GLLB-SC predicts that the (11-20) face of ordered Mg0.5Cd0.5S (space group R3m, rhombohedral) (slab thickness = 8.1 Å) has a calculated energy band gap of 4.41 eV.

DFT (PBEsol) gives a sheet of ordered In0.75Ga0.25Se a calculated energy band gap of 1.70 eV.

HSE06@PBE predicts that a sheet of SnPt2S2Se4 (space group C2) (1 layer) has a calculated energy band gap of 2.35 eV.

PBE0 gives Ti2GeO6 (space group C2, monoclinic) a calculated energy band gap of 6.21 eV.